Computed values

With rev-vdW-DF2, we obtain for AlH(CH2CHCH2)* → Al(CH2CHCH2)* + H* on Al/Ni-terminated NiAl(110) an Al–H distance in the transition state, breaking bond of 2.56 Å, a magnitude of the imaginary frequency at the transition state in the rigid-slab approximation of 318 cm⁻¹, a Bader charge on the adsorbate in the transition state (net) of 0.45 e and a zero-point energy contribution to the forward activation barrier of -0.05 eV.
With rev-vdW-DF2, we obtain for AlHCl* → AlCl* + H* on Al/Co-terminated CoAl(110) an Al–H distance in the transition state, breaking bond of 2.24 Å, a magnitude of the imaginary frequency at the transition state in the rigid-slab approximation of 332 cm⁻¹ and a Bader charge on the adsorbate in the transition state (net) of 0.56 e.
With rev-vdW-DF2, we obtain for the reaction AlH(Me-amd)* → Al(Me-amd)* + H* on Al-terminated θ-CuAl2(001) (Me-amd: N,N'-dimethylacetamidinate) an Al–H distance in the transition state, breaking bond of 2.65 Å, a magnitude of the imaginary frequency at the transition state in the rigid-slab approximation of 20 cm⁻¹ and a zero-point energy contribution to the forward activation barrier of 0.00 eV.
Calculations on AlH3Cl* dissociation to AlH2Cl* + H* at the (111) surface of copper with rev-vdW-DF2 yield an Al–H distance in the transition state, breaking bond of 1.95 Å, a magnitude of the imaginary frequency at the transition state in the rigid-slab approximation of 181 cm⁻¹, a Bader charge on the adsorbate in the transition state (net) of -0.10 e and a zero-point energy contribution to the forward activation barrier of -0.06 eV.
With rev-vdW-DF2, we obtain for the reaction AlH(CH3)2Cl* + TiCl3* → Al(CH3)2Cl* + TiHCl3* on the Al-terminated Al3Ti(110) surface (remark: further bonds break past the saddle) an Al–H distance in the transition state, breaking bond of 2.34 Å, a r(H···Ti) of the newly forming bond in the transition structure of 3.73 Å, a magnitude of the imaginary frequency at the transition state in the rigid-slab approximation of 609 cm⁻¹, a Bader charge on the adsorbate in the transition state (net) of -2.77 e and a zero-point energy contribution to the forward activation barrier of -0.03 eV.
With rev-vdW-DF2, we obtain for the reaction AlHBr2* → AlBr2* + H* on Al/Sc-terminated Al3Sc(111) an Al–H distance in the transition state, breaking bond of 1.90 Å, a magnitude of the imaginary frequency at the transition state in the rigid-slab approximation of 26 cm⁻¹, a Bader charge on the adsorbate in the transition state (net) of -1.12 e and a zero-point energy contribution to the forward activation barrier of -0.04 eV.